1. YB$_4$ in P4/mbm, No. 127, Br substitutional on B (site 2 of 3), site fraction 1/32: r²SCAN lattice constant a 7.205 Å, lattice constant c 4.089 Å, mean distance from the doped site to its 3 nearest neighbours 2.088 Å, change in volume per atom 4.658 %
2. K$_2$ThAu$_2$Te$_4$ in C2/m, No. 12: GGA-PBEsol lattice constant a 16.77 Å, lattice constant b 4.541 Å, lattice constant c 8.195 Å